Computed values

Compound, Space group, Case, Functional, E_ads(S) from BEEF-vdW [eV]
IrPd20AgGe8Te6, Cm, "(001) surface, slab: large", "BEEF-vdW, on RPBE's structures", -1.26